Computed values

amorphous InGaZnO4 (cooled at 270 K/ps), In atom (bonded to 6 O; 2.52 Å from the defect) at interstitial H (charge -1; as a hydroxyl; nearest metals Ga at 2.4 Å, In at 2.5 Å, Zn at 2.5 Å, In at 2.8 Å and In at 2.8 Å) by LAK on r²SCAN geometries (remark: such values missed their lab check, which had only other elements; a learned potential made the glass; metals trap two of the electrons, and in HSE06 such forms are almost never as stable as charge +1; includes a lasting rearrangement of the glass) → nuclear quadrupole interaction constant C_Q(¹¹⁵In) -134 MHz
amorphous In-Ga-Zn oxide (In:Ga:Zn = 4:2:3), In atom (bonded to 6 O at 2.13 to 2.41 Å), defect-free, quenched sample 6 by HSE06 on r²SCAN geometries (remark: such values missed their lab check, which had only other elements; a learned potential made the glass) → nuclear quadrupole interaction constant C_Q(¹¹⁵In) 169 MHz